Calculated properties

According to PET-OMat-S (machine-learned potential), rhombohedral InAl2B2As5 (space group R3m) (shear strain of +3.38% between the [11-20] and [0001] directions) has an E_strained − E_unstrained of 2.475 meV/atom and a shear stress τ of 1.161 GPa.

According to PET-MAD-S 1.6 (machine-learned potential), monoclinic SrAl4S7 (space group C2/c) (+2% axial strain along [010] at fixed cross-section) has an E_strained − E_unstrained of 1.961 meV/atom and a longitudinal stress in uniaxial tension (+) or compression (−) of 1.285 GPa.